Relaxed structures from a DFT study of an adlayer of iPr-dad on Al-terminated NiAl(100)

They can include metastable forms and reference structures, such as a clean host or a free molecule. Learned potentials proposed many of the starting structures, and made any amorphous part.

A slab (Al72C16H32N4Ni54), relaxed in rev-vdW-DF2 with the first 72 atoms held:
178
Lattice="12.2214 0 0 0 12.2214 0 0 0 30" pbc="T T F"
Al 2.037 0 6
Al 6.111 0 6
Al 10.184 0 6
Al 0 2.037 6
Al 4.074 2.037 6
Al 8.148 2.037 6
Al 2.037 4.074 6
Al 6.111 4.074 6
Al 10.184 4.074 6
Al 0 6.111 6
Al 4.074 6.111 6
Al 8.148 6.111 6
Al 2.037 8.148 6
Al 6.111 8.148 6
Al 10.184 8.148 6
Al 0 10.184 6
Al 4.074 10.184 6
Al 8.148 10.184 6
Ni 0 0 7.44
Ni 4.074 0 7.44
Ni 8.148 0 7.44
Ni 2.037 2.037 7.44
Ni 6.111 2.037 7.44
Ni 10.184 2.037 7.44
Ni 0 4.074 7.44
Ni 4.074 4.074 7.44
Ni 8.148 4.074 7.44
Ni 2.037 6.111 7.44
Ni 6.111 6.111 7.44
Ni 10.184 6.111 7.44
Ni 0 8.148 7.44
Ni 4.074 8.148 7.44
Ni 8.148 8.148 7.44
Ni 2.037 10.184 7.44
Ni 6.111 10.184 7.44
Ni 10.184 10.184 7.44
Al 2.037 0 8.881
Al 6.111 0 8.881
Al 10.184 0 8.881
Al 0 2.037 8.881
Al 4.074 2.037 8.881
Al 8.148 2.037 8.881
Al 2.037 4.074 8.881
Al 6.111 4.074 8.881
Al 10.184 4.074 8.881
Al 0 6.111 8.881
Al 4.074 6.111 8.881
Al 8.148 6.111 8.881
Al 2.037 8.148 8.881
Al 6.111 8.148 8.881
Al 10.184 8.148 8.881
Al 0 10.184 8.881
Al 4.074 10.184 8.881
Al 8.148 10.184 8.881
Ni 0 0 10.321
Ni 4.074 0 10.321
Ni 8.148 0 10.321
Ni 2.037 2.037 10.321
Ni 6.111 2.037 10.321
Ni 10.184 2.037 10.321
Ni 0 4.074 10.321
Ni 4.074 4.074 10.321
Ni 8.148 4.074 10.321
Ni 2.037 6.111 10.321
Ni 6.111 6.111 10.321
Ni 10.184 6.111 10.321
Ni 0 8.148 10.321
Ni 4.074 8.148 10.321
Ni 8.148 8.148 10.321
Ni 2.037 10.184 10.321
Ni 6.111 10.184 10.321
Ni 10.184 10.184 10.321
Al 6.117 0.035 11.744
Al 0.007 2.002 11.744
Al 2.072 4.069 11.744
Al 10.173 4.07 11.736
Al 12.217 6.11 11.741
Al 6.106 8.149 11.741
Al 4.062 10.189 11.736
Al 8.183 10.189 11.744
Al 4.077 2.039 11.783
Al 8.153 2.038 11.796
Al 6.107 4.089 11.802
Al 4.062 6.109 11.782
Al 8.127 6.128 11.788
Al 2.017 8.13 11.789
Al 10.173 8.149 11.782
Al 12.218 10.169 11.802
Al 2.043 12.22 11.797
Al 10.188 12.219 11.783
Ni 0.046 4.036 13.1
Ni 6.157 10.223 13.1
Ni 10.242 2.092 13.223
Ni 10.201 6.066 13.164
Ni 4.092 8.194 13.163
Ni 4.13 12.167 13.224
Ni 0.028 0.008 13.303
Ni 6.138 2.028 13.302
Ni 1.983 2.081 13.265
Ni 4.072 4.095 13.295
Ni 8.136 4.095 13.281
Ni 1.929 6.031 13.292
Ni 6.097 6.212 13.312
Ni 12.208 8.047 13.312
Ni 8.042 8.227 13.292
Ni 2.027 10.163 13.281
Ni 10.184 10.164 13.295
Ni 8.094 12.177 13.264
Al 2.078 0.032 14.648
Al 10.174 0.053 14.552
Al 4.063 1.986 14.554
Al 8.189 2.005 14.647
Al 6.115 4.11 14.638
Al 10.158 4.091 14.567
Al 4.042 6.2 14.576
Al 8.145 6.182 14.616
Al 2.035 8.076 14.616
Al 10.153 8.059 14.578
Al 0.005 10.148 14.638
Al 4.048 10.166 14.568
Al 12.203 2.087 14.653
Al 2.096 4.08 14.672
Al 12.128 5.907 14.669
Al 6.02 8.352 14.667
Al 8.208 10.179 14.672
Al 6.091 12.172 14.652
N 11.292 4.58 16.114
N 5.185 9.675 16.114
C 11.915 3.267 16.49
C 5.803 10.99 16.489
N 2.046 3.856 16.632
N 8.159 10.412 16.632
H 4.097 4.098 16.757
H 10.133 6.132 16.833
H 4.043 8.113 16.836
H 10.213 10.194 16.755
H 11.195 2.671 17.069
C 0.985 3.257 17.126
C 7.095 11.008 17.124
H 5.081 11.584 17.068
C 10.682 5.285 17.294
C 4.584 8.966 17.295
H 8.938 3.967 17.37
H 2.825 10.263 17.372
C 3.269 3.947 17.472
C 9.384 10.335 17.471
H 9.612 0.276 17.632
H 3.523 1.787 17.632
H 0.238 6.489 17.682
H 6.376 7.782 17.681
H 2.971 6.082 17.766
H 9.113 8.196 17.763
H 1.1 2.638 18.029
H 7.208 11.633 18.023
C 9.653 4.45 18.057
C 3.547 9.791 18.059
C 11.735 5.865 18.231
C 5.644 8.397 18.231
C 3.579 2.683 18.273
C 9.681 11.602 18.272
C 3.201 5.187 18.365
C 9.332 9.093 18.362
H 4.604 2.758 18.667
H 10.124 3.671 18.677
H 0.069 5.067 18.75
H 9.078 5.106 18.73
H 2.983 9.13 18.735
H 4.011 10.578 18.674
H 10.707 11.539 18.663
H 6.19 9.2 18.751
H 4.172 5.341 18.862
H 10.305 8.951 18.859
H 11.254 6.491 18.999
H 5.171 7.764 18.998
H 2.905 2.546 19.133
H 2.426 5.077 19.14
H 8.556 9.194 19.137
H 9.007 11.73 19.134

A slab (Al72C16H32N4Ni54), relaxed in rev-vdW-DF2 with the first 72 atoms held:
178
Lattice="12.2214 0 0 0 12.2214 0 0 0 30" pbc="T T F"
Al 2.037 0 6
Al 6.111 0 6
Al 10.184 0 6
Al 0 2.037 6
Al 4.074 2.037 6
Al 8.148 2.037 6
Al 2.037 4.074 6
Al 6.111 4.074 6
Al 10.184 4.074 6
Al 0 6.111 6
Al 4.074 6.111 6
Al 8.148 6.111 6
Al 2.037 8.148 6
Al 6.111 8.148 6
Al 10.184 8.148 6
Al 0 10.184 6
Al 4.074 10.184 6
Al 8.148 10.184 6
Ni 0 0 7.44
Ni 4.074 0 7.44
Ni 8.148 0 7.44
Ni 2.037 2.037 7.44
Ni 6.111 2.037 7.44
Ni 10.184 2.037 7.44
Ni 0 4.074 7.44
Ni 4.074 4.074 7.44
Ni 8.148 4.074 7.44
Ni 2.037 6.111 7.44
Ni 6.111 6.111 7.44
Ni 10.184 6.111 7.44
Ni 0 8.148 7.44
Ni 4.074 8.148 7.44
Ni 8.148 8.148 7.44
Ni 2.037 10.184 7.44
Ni 6.111 10.184 7.44
Ni 10.184 10.184 7.44
Al 2.037 0 8.881
Al 6.111 0 8.881
Al 10.184 0 8.881
Al 0 2.037 8.881
Al 4.074 2.037 8.881
Al 8.148 2.037 8.881
Al 2.037 4.074 8.881
Al 6.111 4.074 8.881
Al 10.184 4.074 8.881
Al 0 6.111 8.881
Al 4.074 6.111 8.881
Al 8.148 6.111 8.881
Al 2.037 8.148 8.881
Al 6.111 8.148 8.881
Al 10.184 8.148 8.881
Al 0 10.184 8.881
Al 4.074 10.184 8.881
Al 8.148 10.184 8.881
Ni 0 0 10.321
Ni 4.074 0 10.321
Ni 8.148 0 10.321
Ni 2.037 2.037 10.321
Ni 6.111 2.037 10.321
Ni 10.184 2.037 10.321
Ni 0 4.074 10.321
Ni 4.074 4.074 10.321
Ni 8.148 4.074 10.321
Ni 2.037 6.111 10.321
Ni 6.111 6.111 10.321
Ni 10.184 6.111 10.321
Ni 0 8.148 10.321
Ni 4.074 8.148 10.321
Ni 8.148 8.148 10.321
Ni 2.037 10.184 10.321
Ni 6.111 10.184 10.321
Ni 10.184 10.184 10.321
Al 6.117 0.035 11.744
Al 0.007 2.002 11.744
Al 2.072 4.07 11.744
Al 10.173 4.069 11.736
Al 12.217 6.109 11.741
Al 6.106 8.149 11.741
Al 4.062 10.189 11.736
Al 8.182 10.189 11.744
Al 2.043 -0.001 11.796
Al 4.077 2.04 11.783
Al 8.154 2.038 11.796
Al 6.107 4.089 11.802
Al 4.062 6.11 11.782
Al 8.127 6.128 11.788
Al 2.016 8.13 11.788
Al 10.172 8.148 11.782
Al 12.217 10.169 11.802
Al 10.188 12.219 11.783
Ni 0.046 4.036 13.1
Ni 6.157 10.223 13.1
Ni 10.242 2.09 13.224
Ni 10.202 6.064 13.164
Ni 4.091 8.195 13.164
Ni 4.131 12.168 13.224
Ni 0.028 0.008 13.302
Ni 6.139 2.029 13.302
Ni 1.984 2.082 13.264
Ni 4.073 4.096 13.295
Ni 8.137 4.094 13.28
Ni 1.929 6.032 13.293
Ni 6.097 6.212 13.312
Ni 12.207 8.047 13.312
Ni 8.04 8.226 13.293
Ni 2.026 10.164 13.28
Ni 10.183 10.162 13.295
Ni 8.094 12.176 13.264
Al 2.078 0.033 14.647
Al 10.174 0.05 14.554
Al 4.064 1.986 14.553
Al 8.189 2.004 14.647
Al 6.115 4.111 14.638
Al 10.158 4.09 14.567
Al 4.042 6.201 14.576
Al 8.145 6.181 14.615
Al 2.034 8.077 14.615
Al 10.152 8.057 14.576
Al 0.004 10.148 14.638
Al 4.047 10.168 14.567
Al 12.204 2.086 14.652
Al 2.096 4.081 14.671
Al 12.128 5.906 14.669
Al 6.018 8.352 14.669
Al 8.207 10.177 14.671
Al 6.093 12.172 14.653
N 11.291 4.577 16.114
N 5.18 9.679 16.114
C 11.916 3.266 16.49
C 5.805 10.991 16.49
N 2.047 3.858 16.632
N 8.158 10.401 16.632
H 4.097 4.111 16.758
H 10.131 6.128 16.833
H 4.018 8.13 16.832
H 10.208 10.15 16.758
H 11.197 2.668 17.069
C 0.986 3.257 17.127
C 7.096 11 17.127
H 5.086 11.588 17.069
C 10.679 5.281 17.294
C 4.569 8.975 17.293
H 8.934 3.963 17.368
H 2.827 10.296 17.372
C 3.269 3.952 17.472
C 9.38 10.307 17.472
H 9.643 0.245 17.627
H 3.537 1.792 17.622
H 0.234 6.487 17.684
H 6.343 7.765 17.679
H 2.959 6.084 17.777
H 9.074 8.174 17.773
H 1.103 2.639 18.029
H 7.212 11.618 18.03
C 9.65 4.444 18.055
C 3.542 9.812 18.058
C 11.731 5.861 18.233
C 5.621 8.391 18.229
C 3.587 2.686 18.267
C 9.695 11.572 18.27
C 3.195 5.187 18.371
C 9.307 9.07 18.368
H 4.611 2.765 18.662
H 10.121 3.664 18.673
H 0.066 5.063 18.75
H 9.076 5.099 18.73
H 2.967 9.157 18.731
H 6.179 9.187 18.747
H 4.016 10.59 18.677
H 10.72 11.494 18.664
H 4.164 5.343 18.869
H 10.276 8.914 18.867
H 11.249 6.485 19.001
H 5.139 7.766 18.997
H 2.913 2.54 19.126
H 2.42 5.068 19.145
H 8.532 9.185 19.142
H 9.021 11.714 19.129

A slab (Al72C16H32N4Ni54), relaxed in rev-vdW-DF2 with the first 72 atoms held:
178
Lattice="12.2214 0 0 0 12.2214 0 0 0 30" pbc="T T F"
Al 2.037 0 6
Al 6.111 0 6
Al 10.184 0 6
Al 0 2.037 6
Al 4.074 2.037 6
Al 8.148 2.037 6
Al 2.037 4.074 6
Al 6.111 4.074 6
Al 10.184 4.074 6
Al 0 6.111 6
Al 4.074 6.111 6
Al 8.148 6.111 6
Al 2.037 8.148 6
Al 6.111 8.148 6
Al 10.184 8.148 6
Al 0 10.184 6
Al 4.074 10.184 6
Al 8.148 10.184 6
Ni 0 0 7.44
Ni 4.074 0 7.44
Ni 8.148 0 7.44
Ni 2.037 2.037 7.44
Ni 6.111 2.037 7.44
Ni 10.184 2.037 7.44
Ni 0 4.074 7.44
Ni 4.074 4.074 7.44
Ni 8.148 4.074 7.44
Ni 2.037 6.111 7.44
Ni 6.111 6.111 7.44
Ni 10.184 6.111 7.44
Ni 0 8.148 7.44
Ni 4.074 8.148 7.44
Ni 8.148 8.148 7.44
Ni 2.037 10.184 7.44
Ni 6.111 10.184 7.44
Ni 10.184 10.184 7.44
Al 2.037 0 8.881
Al 6.111 0 8.881
Al 10.184 0 8.881
Al 0 2.037 8.881
Al 4.074 2.037 8.881
Al 8.148 2.037 8.881
Al 2.037 4.074 8.881
Al 6.111 4.074 8.881
Al 10.184 4.074 8.881
Al 0 6.111 8.881
Al 4.074 6.111 8.881
Al 8.148 6.111 8.881
Al 2.037 8.148 8.881
Al 6.111 8.148 8.881
Al 10.184 8.148 8.881
Al 0 10.184 8.881
Al 4.074 10.184 8.881
Al 8.148 10.184 8.881
Ni 0 0 10.321
Ni 4.074 0 10.321
Ni 8.148 0 10.321
Ni 2.037 2.037 10.321
Ni 6.111 2.037 10.321
Ni 10.184 2.037 10.321
Ni 0 4.074 10.321
Ni 4.074 4.074 10.321
Ni 8.148 4.074 10.321
Ni 2.037 6.111 10.321
Ni 6.111 6.111 10.321
Ni 10.184 6.111 10.321
Ni 0 8.148 10.321
Ni 4.074 8.148 10.321
Ni 8.148 8.148 10.321
Ni 2.037 10.184 10.321
Ni 6.111 10.184 10.321
Ni 10.184 10.184 10.321
Al 4.062 2.032 11.736
Al 8.183 2.052 11.745
Al 6.116 4.089 11.749
Al 12.22 6.09 11.738
Al 10.172 8.143 11.735
Al 2.072 8.163 11.745
Al 0.006 10.2 11.749
Al 6.109 12.201 11.738
Al 10.191 0.006 11.78
Al 12.217 2.024 11.803
Al 2.029 4.082 11.777
Al 10.17 4.076 11.787
Al 4.08 6.116 11.781
Al 8.14 6.102 11.808
Al 6.107 8.134 11.803
Al 4.059 10.187 11.787
Al 8.14 10.193 11.777
Al 2.03 12.213 11.808
Ni 6.155 2.017 13.097
Ni 0.044 8.128 13.097
Ni 4.122 0.06 13.23
Ni 8.088 0.081 13.244
Ni 4.103 4.033 13.156
Ni 1.977 6.191 13.244
Ni 10.232 6.171 13.228
Ni 10.215 10.144 13.156
Ni 10.186 2.023 13.297
Ni 2.026 2.054 13.278
Ni 8.047 4.035 13.316
Ni 0.002 4.106 13.267
Ni 4.074 8.133 13.296
Ni 8.135 8.165 13.278
Ni 1.937 10.146 13.318
Ni 6.113 10.216 13.265
Ni 6.122 6.034 13.354
Ni 0.012 12.145 13.354
Al 6.091 0.065 14.643
Al 0.006 2.039 14.64
Al 4.048 2.063 14.566
Al 2.045 4.143 14.602
Al 10.173 4.13 14.562
Al 4.042 6.024 14.573
Al 12.201 6.176 14.642
Al 6.116 8.15 14.64
Al 10.158 8.174 14.566
Al 4.063 10.241 14.562
Al 8.155 10.253 14.602
Al 10.152 12.134 14.572
Al 8.205 2.064 14.668
Al 6.019 3.881 14.678
Al 8.185 6.082 14.657
Al 2.094 8.174 14.668
Al 12.13 9.992 14.678
Al 2.074 12.193 14.656
N 5.181 2.539 16.117
N 11.291 8.65 16.116
C 5.814 1.226 16.481
C 11.924 7.337 16.482
N 8.153 1.858 16.633
N 2.041 7.968 16.633
H 10.21 2.05 16.758
H 4.098 8.161 16.759
H 4.024 4.081 16.852
H 10.135 10.192 16.852
H 5.101 0.623 17.062
C 7.103 1.241 17.127
H 11.211 6.734 17.062
C 0.991 7.35 17.127
C 4.57 3.228 17.305
C 10.68 9.339 17.305
H 2.821 1.914 17.358
H 8.932 8.024 17.359
C 9.369 2.003 17.474
H 9.142 4.171 17.537
C 3.257 8.114 17.474
H 3.03 10.281 17.54
H 6.345 4.428 17.721
H 0.234 10.539 17.721
H 3.437 5.982 17.874
H 9.549 12.093 17.875
H 7.222 0.638 18.04
H 1.111 6.747 18.039
C 3.536 2.385 18.053
C 9.647 8.496 18.053
C 9.333 3.334 18.228
C 3.22 9.444 18.229
C 5.622 3.789 18.255
C 11.733 9.901 18.255
C 9.632 0.829 18.412
C 3.52 6.939 18.412
H 4.003 1.596 18.663
H 2.962 3.033 18.734
H 10.303 3.508 18.719
H 10.114 7.708 18.664
H 9.072 9.144 18.733
H 4.191 9.617 18.721
H 10.657 0.913 18.803
H 6.179 2.98 18.753
H 4.544 7.023 18.803
H 0.068 9.091 18.752
H 8.547 3.332 18.999
H 5.142 4.393 19.04
H 2.434 9.441 19.001
H 11.253 10.505 19.04
H 8.95 0.812 19.276
H 2.837 6.922 19.276

A slab (Al72C24H48N6Ni54), relaxed in rev-vdW-DF2 with the first 72 atoms held:
204
Lattice="12.2214 0 0 0 12.2214 0 0 0 30" pbc="T T F"
Al 2.037 0 6
Al 6.111 0 6
Al 10.184 0 6
Al 0 2.037 6
Al 4.074 2.037 6
Al 8.148 2.037 6
Al 2.037 4.074 6
Al 6.111 4.074 6
Al 10.184 4.074 6
Al 0 6.111 6
Al 4.074 6.111 6
Al 8.148 6.111 6
Al 2.037 8.148 6
Al 6.111 8.148 6
Al 10.184 8.148 6
Al 0 10.184 6
Al 4.074 10.184 6
Al 8.148 10.184 6
Ni 0 0 7.44
Ni 4.074 0 7.44
Ni 8.148 0 7.44
Ni 2.037 2.037 7.44
Ni 6.111 2.037 7.44
Ni 10.184 2.037 7.44
Ni 0 4.074 7.44
Ni 4.074 4.074 7.44
Ni 8.148 4.074 7.44
Ni 2.037 6.111 7.44
Ni 6.111 6.111 7.44
Ni 10.184 6.111 7.44
Ni 0 8.148 7.44
Ni 4.074 8.148 7.44
Ni 8.148 8.148 7.44
Ni 2.037 10.184 7.44
Ni 6.111 10.184 7.44
Ni 10.184 10.184 7.44
Al 2.037 0 8.881
Al 6.111 0 8.881
Al 10.184 0 8.881
Al 0 2.037 8.881
Al 4.074 2.037 8.881
Al 8.148 2.037 8.881
Al 2.037 4.074 8.881
Al 6.111 4.074 8.881
Al 10.184 4.074 8.881
Al 0 6.111 8.881
Al 4.074 6.111 8.881
Al 8.148 6.111 8.881
Al 2.037 8.148 8.881
Al 6.111 8.148 8.881
Al 10.184 8.148 8.881
Al 0 10.184 8.881
Al 4.074 10.184 8.881
Al 8.148 10.184 8.881
Ni 0 0 10.321
Ni 4.074 0 10.321
Ni 8.148 0 10.321
Ni 2.037 2.037 10.321
Ni 6.111 2.037 10.321
Ni 10.184 2.037 10.321
Ni 0 4.074 10.321
Ni 4.074 4.074 10.321
Ni 8.148 4.074 10.321
Ni 2.037 6.111 10.321
Ni 6.111 6.111 10.321
Ni 10.184 6.111 10.321
Ni 0 8.148 10.321
Ni 4.074 8.148 10.321
Ni 8.148 8.148 10.321
Ni 2.037 10.184 10.321
Ni 6.111 10.184 10.321
Ni 10.184 10.184 10.321
Al 6.122 0.012 11.749
Al 4.085 2.058 11.746
Al 6.096 4.063 11.748
Al 10.196 4.086 11.749
Al 8.159 6.132 11.746
Al 10.17 8.136 11.748
Al 2.049 8.16 11.749
Al 0.011 10.206 11.746
Al 2.023 12.21 11.748
Al 0.018 2.04 11.789
Al 8.134 2.016 11.766
Al 2.027 4.068 11.776
Al 4.092 6.114 11.789
Al 12.207 6.09 11.766
Al 6.101 8.142 11.776
Al 4.06 10.164 11.766
Al 8.165 10.188 11.79
Al 10.174 12.215 11.776
Ni 4.056 0.035 13.085
Ni 8.13 4.109 13.085
Ni 12.204 8.183 13.085
Ni 10.178 2.076 13.169
Ni 2.031 6.15 13.169
Ni 6.104 10.224 13.169
Ni 2.098 2.008 13.264
Ni 4.13 4.029 13.265
Ni 6.172 6.082 13.264
Ni 8.204 8.103 13.265
Ni 10.246 10.156 13.264
Ni 0.056 12.177 13.265
Ni 6.098 2.004 13.363
Ni 12.122 4.059 13.362
Ni 10.172 6.077 13.362
Ni 3.974 8.133 13.362
Ni 2.024 10.151 13.363
Ni 8.048 12.207 13.362
Al 10.179 0.026 14.522
Al 2.031 4.099 14.522
Al 6.105 8.173 14.522
Al 2.132 -0.001 14.605
Al 0.006 1.986 14.622
Al 8.19 2.022 14.586
Al 9.983 4.017 14.643
Al 6.206 4.073 14.605
Al 0.043 6.095 14.586
Al 4.08 6.06 14.622
Al 1.835 8.09 14.643
Al 10.28 8.147 14.604
Al 8.154 10.134 14.622
Al 4.116 10.169 14.586
Al 5.909 12.164 14.643
Al 4.088 2.111 14.709
Al 8.162 6.185 14.709
Al 0.014 10.258 14.709
N 8.709 3.183 16.118
N 0.562 7.257 16.117
N 4.636 11.331 16.117
C 7.372 3.751 16.449
C 11.446 7.824 16.449
C 3.299 11.899 16.449
N 3.795 2.045 16.687
N 7.869 6.118 16.687
N 11.942 10.192 16.687
H 12.188 0.006 17.031
H 10.05 1.843 16.982
H 6.764 2.991 16.955
H 11.173 4.042 16.97
H 4.04 4.081 17.03
H 1.901 5.916 16.982
H 10.838 7.065 16.954
H 3.025 8.114 16.969
H 8.116 8.154 17.03
H 5.977 9.992 16.982
H 2.691 11.139 16.954
H 7.097 12.192 16.97
C 3.189 0.942 17.098
C 7.263 5.015 17.099
C 11.336 9.089 17.098
C 9.476 2.722 17.334
H 1.574 3.556 17.297
C 1.329 6.795 17.334
H 5.65 7.632 17.295
C 5.403 10.87 17.334
H 9.722 11.704 17.297
C 3.71 3.202 17.616
C 7.786 7.276 17.616
C 11.859 11.35 17.617
C 10.476 3.777 17.786
C 2.329 7.85 17.786
C 6.401 11.926 17.787
H 2.48 1.009 17.936
H 6.554 5.083 17.937
H 10.627 9.156 17.936
H 5.878 0.615 18.115
C 2.296 3.476 18.127
H 9.954 4.687 18.114
C 6.371 7.551 18.126
H 1.807 8.761 18.113
C 10.444 11.623 18.127
H 7.895 1.53 18.279
H 11.969 5.604 18.279
H 3.823 9.676 18.277
C 8.618 2.313 18.528
H 5.681 2.823 18.512
C 0.47 6.387 18.528
H 9.756 6.895 18.513
C 4.544 10.46 18.527
H 1.608 10.969 18.512
H 11.087 3.4 18.624
H 2.94 7.474 18.624
H 7.013 11.55 18.625
H 10.448 0.347 18.684
H 2.299 4.421 18.684
H 6.376 8.496 18.683
H 1.941 2.697 18.822
C 4.647 3.022 18.817
H 6.015 6.773 18.821
C 8.721 7.095 18.817
H 10.089 10.845 18.822
C 0.573 11.169 18.817
H 8.076 3.177 18.942
H 12.149 7.251 18.942
H 4 11.322 18.941
H 9.268 1.929 19.328
H 1.12 6.003 19.328
H 5.194 10.075 19.327
H 4.311 2.182 19.447
H 4.639 3.932 19.438
H 8.385 6.255 19.446
H 8.714 8.005 19.438
H 0.238 10.328 19.446
H 0.566 12.078 19.439

A slab (Al72C24H48N6Ni54), relaxed in rev-vdW-DF2 with the first 72 atoms held:
204
Lattice="12.2214 0 0 0 12.2214 0 0 0 30" pbc="T T F"
Al 2.037 0 6
Al 6.111 0 6
Al 10.184 0 6
Al 0 2.037 6
Al 4.074 2.037 6
Al 8.148 2.037 6
Al 2.037 4.074 6
Al 6.111 4.074 6
Al 10.184 4.074 6
Al 0 6.111 6
Al 4.074 6.111 6
Al 8.148 6.111 6
Al 2.037 8.148 6
Al 6.111 8.148 6
Al 10.184 8.148 6
Al 0 10.184 6
Al 4.074 10.184 6
Al 8.148 10.184 6
Ni 0 0 7.44
Ni 4.074 0 7.44
Ni 8.148 0 7.44
Ni 2.037 2.037 7.44
Ni 6.111 2.037 7.44
Ni 10.184 2.037 7.44
Ni 0 4.074 7.44
Ni 4.074 4.074 7.44
Ni 8.148 4.074 7.44
Ni 2.037 6.111 7.44
Ni 6.111 6.111 7.44
Ni 10.184 6.111 7.44
Ni 0 8.148 7.44
Ni 4.074 8.148 7.44
Ni 8.148 8.148 7.44
Ni 2.037 10.184 7.44
Ni 6.111 10.184 7.44
Ni 10.184 10.184 7.44
Al 2.037 0 8.881
Al 6.111 0 8.881
Al 10.184 0 8.881
Al 0 2.037 8.881
Al 4.074 2.037 8.881
Al 8.148 2.037 8.881
Al 2.037 4.074 8.881
Al 6.111 4.074 8.881
Al 10.184 4.074 8.881
Al 0 6.111 8.881
Al 4.074 6.111 8.881
Al 8.148 6.111 8.881
Al 2.037 8.148 8.881
Al 6.111 8.148 8.881
Al 10.184 8.148 8.881
Al 0 10.184 8.881
Al 4.074 10.184 8.881
Al 8.148 10.184 8.881
Ni 0 0 10.321
Ni 4.074 0 10.321
Ni 8.148 0 10.321
Ni 2.037 2.037 10.321
Ni 6.111 2.037 10.321
Ni 10.184 2.037 10.321
Ni 0 4.074 10.321
Ni 4.074 4.074 10.321
Ni 8.148 4.074 10.321
Ni 2.037 6.111 10.321
Ni 6.111 6.111 10.321
Ni 10.184 6.111 10.321
Ni 0 8.148 10.321
Ni 4.074 8.148 10.321
Ni 8.148 8.148 10.321
Ni 2.037 10.184 10.321
Ni 6.111 10.184 10.321
Ni 10.184 10.184 10.321
Al 4.085 2.03 11.749
Al 12.209 2.047 11.749
Al 10.193 4.049 11.745
Al 0.011 6.103 11.749
Al 8.136 6.121 11.749
Al 6.119 8.123 11.745
Al 4.062 10.195 11.749
Al 8.159 10.177 11.749
Al 2.046 12.196 11.745
Al 6.098 0.017 11.759
Al 10.199 -0.001 11.793
Al 8.139 2.042 11.769
Al 2.024 4.091 11.759
Al 6.125 4.073 11.793
Al 4.066 6.115 11.769
Al 2.051 8.147 11.793
Al 10.171 8.165 11.759
Al 12.213 10.189 11.769
Ni 2.031 1.997 13.088
Ni 10.179 6.071 13.089
Ni 6.105 10.145 13.089
Ni 4.062 4.039 13.179
Ni 12.209 8.113 13.179
Ni 8.135 12.187 13.179
Ni 0.052 0.023 13.259
Ni 4.061 0.042 13.341
Ni 6.023 2.05 13.332
Ni 10.238 2.07 13.276
Ni 8.2 4.097 13.259
Ni 12.208 4.116 13.341
Ni 1.949 6.124 13.332
Ni 6.164 6.144 13.276
Ni 4.126 8.17 13.259
Ni 8.134 8.189 13.341
Ni 2.091 10.217 13.277
Ni 10.097 10.198 13.332
Al 8.144 2.018 14.508
Al 4.071 6.092 14.508
Al 12.218 10.165 14.508
Al 6.126 0.016 14.562
Al 10.182 0.026 14.649
Al 0.087 2.028 14.588
Al 2.053 4.09 14.562
Al 6.108 4.1 14.649
Al 8.234 6.102 14.588
Al 2.035 8.174 14.649
Al 10.2 8.163 14.562
Al 4.16 10.176 14.588
Al 3.886 2.115 14.68
Al 10.215 4.024 14.684
Al 12.034 6.189 14.68
Al 6.141 8.098 14.684
Al 7.96 10.262 14.68
Al 2.067 12.171 14.684
N 2.516 2.972 16.117
N 10.664 7.045 16.117
N 6.59 11.119 16.117
C 1.202 2.343 16.44
C 9.35 6.416 16.44
C 5.276 10.49 16.44
N 1.88 0.033 16.672
N 10.028 4.106 16.671
N 5.954 8.18 16.672
H 8.123 0.001 16.944
H 0.556 3.065 16.95
H 4.049 4.075 16.944
H 12.197 8.148 16.944
H 10.567 2.13 17.01
H 6.493 6.205 17.01
H 8.704 7.138 16.951
H 2.42 10.279 17.01
H 4.63 11.212 16.95
C 1.187 1.075 17.096
H 8.063 2.292 17.123
C 9.335 5.148 17.096
H 3.989 6.367 17.123
C 5.261 9.222 17.096
H 12.137 10.44 17.123
H 6.024 1.34 17.28
C 3.138 3.583 17.336
H 1.95 5.414 17.28
C 11.286 7.656 17.336
H 10.098 9.488 17.28
C 7.212 11.73 17.336
C 10.083 2.939 17.587
C 6.008 7.013 17.587
C 1.935 11.087 17.587
H 4.021 1.681 17.885
H 12.168 5.754 17.885
H 8.095 9.828 17.884
C 6.322 0.554 17.993
H 0.51 0.95 17.956
C 8.71 2.445 18.001
C 2.247 4.628 17.992
H 8.658 5.023 17.957
C 4.636 6.519 18.001
C 10.395 8.702 17.992
H 4.584 9.098 17.957
C 0.562 10.593 18.001
H 5.421 0.086 18.404
C 3.558 2.546 18.369
H 1.347 4.16 18.404
C 11.705 6.619 18.369
H 9.495 8.234 18.404
C 7.632 10.693 18.369
H 8.827 1.488 18.527
H 4.753 5.562 18.527
H 0.68 9.636 18.527
H 11.889 3.612 18.648
H 7.814 7.687 18.648
H 3.74 11.761 18.648
H 8.198 3.141 18.685
H 4.124 7.216 18.685
H 0.05 11.289 18.685
H 6.828 1.029 18.842
H 2.754 5.104 18.841
H 10.902 9.177 18.841
C 10.892 3.214 18.857
C 6.817 7.288 18.857
C 2.744 11.363 18.857
H 2.693 2.191 18.953
H 10.841 6.265 18.953
H 6.768 10.338 18.953
H 4.283 2.982 19.077
H 0.21 7.054 19.077
H 8.357 11.128 19.077
H 11.006 2.279 19.428
H 6.932 6.353 19.428
H 2.858 10.427 19.429
H 10.37 3.938 19.503
H 6.296 8.012 19.503
H 2.222 12.086 19.503
